compound & space group & system & functional & remark & result & observed \\
\hline
Se$_{3}$Sr$_{4}$ & R$\bar{3}$m & - & DFT-PBEsol & - & E$_{form}$ -1.74 eV per atom & - \\
CuGaHg$_{2}$S$_{4}$ & I$\bar{4}$ & (103) surface & DFT-r2SCAN & - & specific surface energy 0.43 J/m^2 & - \\
double perovskite strontium aluminum tantalate & - & - & DFT-r2SCAN & - & ρ$_{calc}$ 6.74 g/cm^3; formation energy with respect to competing phases -55 meV atom⁻¹; E$_{coh}$ 6.59 eV per atom & - \\
GdSn$_{6}$V$_{6}$ & P6/mmm & (10$\bar{1}$1) surface & DFT-r2SCAN & - & specific surface energy 1.38 J/m^2 & - \\
Nb2CrB2 & P4/mbm & - & r²SCAN, for the best-conducting or the mean polarisation & above a zero of ε1 at 0.41 eV that is too damped to count & first plasmon energy E$_{p}$ (best-conducting or mean polarisation) 22.63 eV & - \\
Ge$_{2}$MnNi$_{3}$ & P2$_{1}$/m & double counting: fixed, bands: r2scan, kelvin: 600 & r²SCAN+DMFT at 600 K with a fixed double counting, paramagnetic, with an assumed rate for phonons & - & DMFT resistivity at 600 K 147 μΩ cm; DMFT Seebeck coefficient at 600 K 0.9 μV K⁻¹ & - \\
BaCs$_{4}$I$_{5}$ & R$\bar{3}$m & - & G₀W₀@r²SCAN & - & G0W0 band narrowing at the Fermi level (r2SCAN starting point) -16 %; G0W0 occupied bandwidth (r2SCAN starting point) 0.41 eV; G0W0 quasiparticle weight at the Fermi level (r2SCAN starting point) 0.584 & - \\
GeNi$_{5}$ & Cmme & - & DFT-r2SCAN & - & E$_{form}$ -0.12 eV per atom & - \\
Co$_{7}$Si$_{6}$Ti$_{4}$ & Im$\bar{3}$m & - & phonons alone in r²SCAN, at 300 K & - & electron λ$_{mfp}$ (300 K, r2SCAN) 2.1 nm & - \\
GdFe2Si2 & I4/mmm & - & DFT-r2SCAN & - & calculated band gap E$_{g}$ 0.00 eV & - \\
CoMg$_{2}$Nb$_{2}$O$_{8}$ & C2/c & - & Boltzmann equation in r²SCAN+U & without scattering by spins & ratio of κ$_{ph}$ along the most conductive direction to that along the least conductive (300 K, Boltzmann equation, r²SCAN+U) 1.43; minimum over directions of the lattice thermal conductivity κ$_{l}$ at 300 K from Boltzmann transport using r2SCAN with a Hubbard U correction 4.47 W/m·K; average κ$_{lat}$ (r2SCAN+U, 300 K) 5.23 W/m·K & - \\
perovskite calcium tin oxide & - & - & Boltzmann equation in the hybrid HSE06 & - & relative weight of the Wigner coherence term in κ$_{lat}$ at 300 K (BTE with the HSE06 hybrid functional) 8.13 %; HSE06 anisotropy ratio (max/min) of the lattice thermal conductivity at 300 K 1.1; smallest eigenvalue of the HSE06 κ$_{l}$ tensor at 300 K 6.33 W/m·K; mean fractional phonon linewidth ⟨Γ/ω⟩ at T = 300 K from HSE06 2.1 %; direction-averaged lattice thermal conductivity κ$_{lat}$ at 300 K from the HSE06 phonon BTE 6.70 W/m·K & thermal conductivity = 0.0302 W/(cm K) (317.9 K, specimen density 5.08 g/cm3, 0.57% water absorption, second run) \\
silicon monoselenide & P2$_{1}$/c & (100) surface & r²SCAN+rVV10 & - & specific surface energy 0.13 J/m^2 & - \\
CuGaO$_{3}$ & R$\bar{3}$ & - & r²SCAN+U & - & modulus of rigidity (G) 101 GPa; Young modulus 261 GPa & - \\
CuGaMnS$_{3}$ & Cm & - & DFT-HSE06 & - & calculated band gap E$_{g}$ 2.05 eV & - \\
calcium monophosphide & P$\bar{6}$2m & - & DFT-HSE06 & - & calculated band gap E$_{g}$ 1.00 eV & - \\
CuO$_{7}$Se$_{2}$V & P2$_{1}$/c & - & r²SCAN+U & - & maximum magnetic moment on an individual atom 0.72 μB; magnetisation μ$_{0M}$ 0.00 T; energy of the lowest non-ferromagnetic order relative to the ferromagnetic state -9 meV per magnetic atom & - \\
Ir$_{3}$Y$_{3}$Zn & Cmcm & - & DFT-r2SCAN & - & mean atomic volume 20.5 Å³/atom & - \\
MnO$_{7}$TeV$_{2}$ & P$\bar{1}$ & - & DFT-r2SCAN & - & E$_{form}$ -2.14 eV per atom & - \\
tetragonal thallium monosulfide & I4/mcm & (301) surface & r²SCAN+rVV10 & - & specific surface energy 0.41 J/m^2 & - \\
ZnSb2O6 & P42/mnm & - & DFT-r2SCAN & - & modulus of rigidity (G) 95 GPa; Young modulus 245.3 GPa & - \\
Al$_{2}$FeMn & P4/mmm & - & DFT-r2SCAN & - & reflectivity at 58.4 nm (TDDFT) 7.1 %; reflectivity at 30.4 nm (TDDFT) 0.21 %; TDDFT absorption depth at 58.4 nm 19.7 nm; TDDFT absorption depth at 30.4 nm 46.2 nm & - \\
thorium diselenide & Pnma & - & r²SCAN+rVV10 & - & LTC in the direction of easiest heat flow at 300 K from the phonon Boltzmann equation at the r2SCAN level 1.81 W/m·K & - \\
O$_{4}$PbZr & P2/c & - & r²SCAN+rVV10 & - & ρ$_{calc}$ 7.72 g/cm^3; formation energy with respect to competing phases 39 meV atom⁻¹; E$_{coh}$ 5.79 eV per atom & - \\
GaTe$_{2}$Y$_{3}$ & C2/m & temperature: 300, grain: 20, mass of: Y, mass: 18.0 & Boltzmann equation in r²SCAN, with Y's mass set to 18 & - & r²SCAN BTE mode-averaged phonon linewidth normalized by frequency at 300 K with mass substitution on one element 0.61 %; coherence fraction κ$_{C}$/(κ$_{P}$ + κ$_{C}$) at 300 K from r2SCAN BTE calculations with one element's mass modified 1.37 %; Γ$_{4ph}$/Γ$_{total}$ of heat-carrying phonons at 300 K (r2SCAN, BTE, mass of one element changed) 11.8 %; Λ$_{50}$ at 300 K (phonon BTE, r2SCAN, mass of one element changed) 68.9 nm & - \\
Ba$_{2}$O$_{3}$Zn & C2/c & - & r²SCAN+rVV10 & - & E$_{form}$ -2.52 eV per atom & - \\
Cu3SiSe4 & I-42m & - & DFT-r2SCAN & - & mean atomic volume 20.5 Å³/atom & - \\
zinc cyanamide & I$\bar{4}$m2 & - & r²SCAN+rVV10 & - & net magnetic moment μ 0.00 μ_B/atom & - \\
orthorhombic perovskite yttrium scandate & - & temperature: 300 & DFT-PBEsol & - & PBEsol phonon thermal conductivity in the c direction at 300 K from the Boltzmann transport equation 3.02 W/m·K & YScO3 (cubic sesquioxide, Ia-3): thermal conductivity = 4.1 W/(m K) (single crystal, undoped) \\
CdIn$_{2}$Sc & P4/mmm & - & DFT-PBEsol & - & electrical resistivity of a square nanowire 8 nm wide at 300 K 25.2 μΩ cm & - \\
B20 iron germanide & P2$_{1}$3 & - & DFT-r2SCAN & - & integrated solar absorptance A$_{sol}$ of an optically flat surface 48 %; visible light transmittance of a film 10 nm thick 21 %; plasmonic quality factor −ε$_{1}$/ε$_{2}$ at 633 nm 0.00; optical reflectance for 633 nm light 51 %; redness minus yellowness (a* − b*) 0.0 & - \\
indium(III) fluoride & R$\bar{3}$c & - & DFT-r2SCAN & - & calculated band gap E$_{g}$ 5.13 eV & band gap = 8.2 eV \\